H atom in an interstitial position near the boundary between orthorhombic HfO2(100) and amorphous SiO2, 4.0 Å into orthorhombic HfO2 from interface 2, bonded to 1 O in charge state +1 and to 3 Hf in charge state -2
functional: r2SCAN
remark: one site in one model; a metastable level in HSE06; the H stays a proton, with its electrons on the stack's own atoms; the same calculation in HSE06 missed its lab check
(+1/0) charge transition level above the VBM of orthorhombic HfO2: 4.39 eV
(0/-1) charge transition level above the VBM of orthorhombic HfO2: 1.53 eV